Computed values

With r2SCAN+rVV10, we obtain for a-Al₀.₇₅Ba₀.₂₅O₁.₀₆₉N₀.₂₀₄ (remark: a learned potential made the glass) a mass density of 3.836 g cm⁻³, a tensile modulus of 92.0 GPa, a mean number of nearest neighbours around a cation of 4.94, an avg. bond length of 2.192 angstrom and a formation energy of -2.88 eV per atom. With r2SCAN+rVV10, we obtain for a-(SiO₂)₀.₈₁(Al₂O₃)₀.₁₅₅(P₂O₅)₀.₀₃₆ (remark: a learned potential made the glass) a mass density of 2.306 g cm⁻³, a tensile modulus of 72.6 GPa, a mean number of nearest neighbours around a cation of 4.03, an avg. bond length of 1.651 angstrom and a formation energy of -2.95 eV per atom. Calculations on amorphous Si40C33N27 at 2.444 g/cm³ with r²SCAN (remark: a learned potential made the glass) yield a static dielectric constant of 10.6. With r2SCAN+rVV10, we obtain for amorphous Ge30Se70 (remark: a learned potential made the glass) a mass density of 4.052 g cm⁻³, a tensile modulus of 14.1 GPa, an average atomic coordination of 2.61, an avg. bond length of 2.377 angstrom and a formation energy of -0.183 eV per atom. Calculations on a-Ge₁₆Sb₃₀Te₃₉Se₁₅ with r²SCAN (remark: a learned potential made the glass) yield a static dielectric constant of 43.7. Calculations on a-Hf₀.₅₈Si₀.₃Al₀.₁₂O₀.₉₁N₀.₆₈₇ with r2SCAN+rVV10 (remark: a learned potential made the glass) yield a mass density of 7.269 g cm⁻³, a tensile modulus of 157 GPa, a mean number of nearest neighbours around a cation of 5.18, an avg. bond length of 2.002 angstrom and a formation energy of -2.55 eV per atom. Calculations on a-(SnO₂)₀.₅₁₈(In₂O₃)₀.₁₇₆(ZnO)₀.₃₀₆ with r2SCAN with HSE06's shift (remark: a learned potential made the glass) yield a refractive index n at λ = 633 nm of 2.091. Calculations on a-(Al₂O₃)₀.₃₇₉(HfO₂)₀.₃₈₆(TiO₂)₀.₂₃₄ with r2SCAN+rVV10 (remark: a learned potential made the glass) yield a mass density of 5.474 g cm⁻³, a tensile modulus of 150 GPa, a mean number of nearest neighbours around a cation of 5.33, an avg. bond length of 1.936 angstrom and a formation energy of -3.38 eV per atom.